When ZrSeS2 in P21/m is calculated with an optimally tuned hybrid (PBE-based, with a spin-orbit correction), the calculated E_g^dir − E_g (optimally tuned hybrid) is 0.07 eV. When hexagonal delafossite CuYO2 is calculated with an optimally tuned hybrid (PBE-based, with a spin-orbit correction), the calculated E_g^dir − E_g (optimally tuned hybrid) is 0.11 eV.